An O atom (neighbours Zn at 1.90 Å (which has 4 O), Zn at 1.90 Å (4 O), In at 2.10 Å (5 O)) in amorphous In-Ga-Zn-O (In:Ga:Zn = 1:1:4) (defect-free, quenched sample 1, 1 eV broadening, energy scale calibrated to ZnO's measured peak) was studied in r2SCAN with a full core hole (remark: such values missed their lab check; a learned potential made the glass), where its onset energy of the oxygen K-edge NEXAFS spectrum at the 0.25 Mb level equals 531.65 eV, its intensity-weighted mean energy of the O K-edge absorption (528–548 eV) equals 538.57 eV, its oxygen K-edge absorption peak energy (1st of 4 peaks) equals 533.0 eV, its energy position of oxygen K-edge XANES peak 2 of 4 equals 536.2 eV, its energy of the 3rd of 4 peaks in the O K-edge XAS spectrum equals 540.1 eV and its O K-edge XAS peak position (4th of 4 peaks) equals 546.6 eV.
An O atom (neighbours Zn at 1.92 Å (which has 4 O), Zn at 1.98 Å (4 O), In at 2.03 Å (5 O)) in amorphous In-Ga-Zn-O (In:Ga:Zn = 1:3:6) (defect-free, quenched sample 4, rearranged to a lower form, 1 eV broadening, energy scale calibrated to ZnO's measured peak) was studied in r2SCAN with a full core hole (remark: such values missed their lab check; a learned potential made the glass), where its onset energy of the oxygen K-edge NEXAFS spectrum at the 0.25 Mb level equals 531.35 eV, its intensity-weighted mean energy of the O K-edge absorption (528–548 eV) equals 538.49 eV, its oxygen K-edge absorption peak energy (1st of 4 peaks) equals 533.1 eV, its energy position of oxygen K-edge XANES peak 2 of 4 equals 536.7 eV, its energy of the 3rd of 4 peaks in the O K-edge XAS spectrum equals 542.6 eV and its O K-edge XAS peak position (4th of 4 peaks) equals 546.7 eV.
An O atom (neighbours Zn at 1.95 Å (which has 4 O), Zn at 2.01 Å (4 O), In at 2.04 Å (4 O), Zn at 2.34 Å (5 O); 3.06 Å from the defect) at an O vacancy (charge 0; the missing O was bonded to 3 In and 1 Zn; nearest metals Zn at 1.7 Å, In at 2.1 Å, In at 2.1 Å, In at 2.6 Å and In at 3.5 Å) in amorphous In-Ga-Zn-O (In:Ga:Zn = 2:1:1) (1 eV broadening, energy scale calibrated to ZnO's measured peak) was studied in r2SCAN with a full core hole (remark: such values missed their lab check; a learned potential made the glass), where its onset energy of the oxygen K-edge NEXAFS spectrum at the 0.25 Mb level equals 531.27 eV, its intensity-weighted mean energy of the O K-edge absorption (528–548 eV) equals 538.32 eV, its oxygen K-edge absorption peak energy (1st of 3 peaks) equals 534.6 eV, its energy position of oxygen K-edge XANES peak 2 of 3 equals 537.5 eV and its energy of the 3rd of 3 peaks in the O K-edge XAS spectrum equals 540.2 eV.
Within r2SCAN with half a core hole, an O atom (of a hydroxyl; neighbours Ga at 1.95 Å (which has 4 O), In at 2.24 Å (6 O), In at 2.57 Å (5 O); H at 0.969 Å; 0.97 Å from the defect) at interstitial H (charge +1; as a hydroxyl; nearest metals Ga at 2.5 Å, In at 2.6 Å, In at 2.8 Å, Zn at 2.8 Å and Ga at 2.8 Å) in amorphous InGaZnO4 (1 eV broadening, energy scale calibrated to ZnO's measured peak) (remark: such values missed their lab check; a learned potential made the glass) is found to have an onset energy of the oxygen K-edge NEXAFS spectrum at the 0.25 Mb level of 533.75 eV, an intensity-weighted mean energy of the O K-edge absorption (528–548 eV) of 540.08 eV, an oxygen K-edge absorption peak energy (1st of 3 peaks) of 536.5 eV, an energy position of oxygen K-edge XANES peak 2 of 3 of 539.5 eV and an energy of the 3rd of 3 peaks in the O K-edge XAS spectrum of 544.2 eV.
Within r2SCAN with a full core hole, an O atom (neighbours Ga at 1.81 Å (which has 5 O), Zn at 2.01 Å (4 O), In at 2.09 Å (6 O), In at 2.48 Å (6 O)) in amorphous In-Ga-Zn-O (In:Ga:Zn = 3:1:2) (defect-free, quenched sample 2, 1 eV broadening, energy scale calibrated to ZnO's measured peak) (remark: such values missed their lab check; a learned potential made the glass) is found to have an onset energy of the oxygen K-edge NEXAFS spectrum at the 0.25 Mb level of 532.29 eV, an intensity-weighted mean energy of the O K-edge absorption (528–548 eV) of 538.92 eV, an oxygen K-edge absorption peak energy (1st of 5 peaks) of 534.6 eV, an energy position of oxygen K-edge XANES peak 2 of 5 of 535.9 eV, an energy of the 3rd of 5 peaks in the O K-edge XAS spectrum of 539.5 eV and an O K-edge XAS peak position (4th of 5 peaks) of 541.8 eV.
Within r2SCAN with half a core hole, an O atom (neighbours Zn at 1.91 Å (which has 4 O), Zn at 1.95 Å (4 O), In at 2.09 Å (6 O)) in amorphous In-Zn oxide (In:Zn = 1:1) (defect-free, quenched sample 2, 1 eV broadening, energy scale calibrated to ZnO's measured peak) (remark: such values missed their lab check; a learned potential made the glass) is found to have an onset energy of the oxygen K-edge NEXAFS spectrum at the 0.25 Mb level of 531.15 eV, an intensity-weighted mean energy of the O K-edge absorption (528–548 eV) of 538.55 eV, an oxygen K-edge absorption peak energy (1st of 4 peaks) of 533.9 eV, an energy position of oxygen K-edge XANES peak 2 of 4 of 537.1 eV, an energy of the 3rd of 4 peaks in the O K-edge XAS spectrum of 540.9 eV and an O K-edge XAS peak position (4th of 4 peaks) of 546.5 eV.
Within r2SCAN with a full core hole, an O atom (neighbours Ga at 1.88 Å (which has 5 O), Ga at 1.89 Å (5 O), Ga at 1.91 Å (5 O)) in amorphous Ga2O3 (defect-free, quenched sample 4, 1 eV broadening, energy scale calibrated to ZnO's measured peak) (remark: such values missed their lab check; a learned potential made the glass) is found to have an onset energy of the oxygen K-edge NEXAFS spectrum at the 0.25 Mb level of 533.18 eV, an intensity-weighted mean energy of the O K-edge absorption (528–548 eV) of 538.76 eV, an oxygen K-edge absorption peak energy (1st of 2 peaks) of 534.7 eV and an energy position of oxygen K-edge XANES peak 2 of 2 of 538.5 eV.
Within LAK with a full core hole on r2SCAN geometries, the mean spectrum of 8 random O atoms in amorphous In-Ga-Zn-O (In:Ga:Zn = 1:3:2) (defect-free, quenched sample 1, 1 eV broadening, energy scale calibrated to ZnO's measured peak) (remark: such values missed their lab check; a learned potential made the glass) is found to have an onset energy of the oxygen K-edge NEXAFS spectrum at the 0.25 Mb level of 532.12 eV, an intensity-weighted mean energy of the O K-edge absorption (528–548 eV) of 538.74 eV, an oxygen K-edge absorption peak energy (1st of 2 peaks) of 534.9 eV and an energy position of oxygen K-edge XANES peak 2 of 2 of 539.9 eV.
An O atom (of a hydroxyl; neighbours In at 2.22 Å (which has 5 O), In at 2.28 Å (6 O), In at 2.42 Å (5 O); H at 0.973 Å; 0.97 Å from the defect) at interstitial H (charge +1; as a hydroxyl; nearest metals In at 2.6 Å, In at 2.8 Å, In at 2.9 Å, In at 3.0 Å and Ga at 3.1 Å) in amorphous In-Ga-Zn-O (In:Ga:Zn = 2:2:1) (1 eV broadening, energy scale calibrated to ZnO's measured peak) was studied in r2SCAN with a full core hole (remark: such values missed their lab check; a learned potential made the glass), where its onset energy of the oxygen K-edge NEXAFS spectrum at the 0.25 Mb level equals 533.09 eV, its intensity-weighted mean energy of the O K-edge absorption (528–548 eV) equals 539.08 eV, its oxygen K-edge absorption peak energy (1st of 3 peaks) equals 535.8 eV, its energy position of oxygen K-edge XANES peak 2 of 3 equals 538.7 eV and its energy of the 3rd of 3 peaks in the O K-edge XAS spectrum equals 544.9 eV.
Within r2SCAN with half a core hole, an O atom (neighbours Zn at 1.89 Å (which has 4 O), Zn at 1.94 Å (4 O), In at 2.08 Å (5 O)) in amorphous In-Ga-Zn-O (In:Ga:Zn = 2:1:2) (defect-free, quenched sample 1, 1 eV broadening, energy scale calibrated to ZnO's measured peak) (remark: such values missed their lab check; a learned potential made the glass) is found to have an onset energy of the oxygen K-edge NEXAFS spectrum at the 0.25 Mb level of 531.17 eV, an intensity-weighted mean energy of the O K-edge absorption (528–548 eV) of 538.44 eV, an oxygen K-edge absorption peak energy (1st of 2 peaks) of 534.6 eV and an energy position of oxygen K-edge XANES peak 2 of 2 of 537.2 eV.
Within r2SCAN with a full core hole, an O atom (neighbours Ga at 1.88 Å (which has 4 O), In at 2.06 Å (4 O), In at 2.07 Å (5 O)) in amorphous In-Ga-Zn-O (In:Ga:Zn = 10:1:1) (defect-free, quenched sample 4, 1 eV broadening, energy scale calibrated to ZnO's measured peak) (remark: such values missed their lab check; a learned potential made the glass) is found to have an onset energy of the oxygen K-edge NEXAFS spectrum at the 0.25 Mb level of 531.94 eV, an intensity-weighted mean energy of the O K-edge absorption (528–548 eV) of 538.33 eV, an oxygen K-edge absorption peak energy (1st of 2 peaks) of 533.5 eV and an energy position of oxygen K-edge XANES peak 2 of 2 of 546.1 eV.
An O atom (of a hydroxyl; neighbours Ga at 1.90 Å (which has 4 O), Ga at 1.97 Å (5 O); H at 0.971 Å; 0.97 Å from the defect) at interstitial H (charge +1; as a hydroxyl; nearest metals Ga at 2.4 Å, Ga at 2.4 Å, Zn at 2.4 Å, Ga at 2.7 Å and Zn at 2.8 Å) in amorphous In-Ga-Zn-O (In:Ga:Zn = 1:2:1) (1 eV broadening, energy scale calibrated to ZnO's measured peak) was studied in r2SCAN with a full core hole (remark: such values missed their lab check; a learned potential made the glass), where its onset energy of the oxygen K-edge NEXAFS spectrum at the 0.25 Mb level equals 534.32 eV, its intensity-weighted mean energy of the O K-edge absorption (528–548 eV) equals 539.40 eV and its energy position E_max of the only O K-edge XAS maximum equals 536.4 eV.